Calculated properties

formula  symmetry  system  theory  conduction band minimum below the vacuum level [eV]
magnesium hexafluorostannate(11-20) slab  R-3  slab thickness = 10.6 Å  HSE06  3.98
SrGeN2(110) slab  I-42d  slab thickness = 8.0 Å  r2SCAN  2.04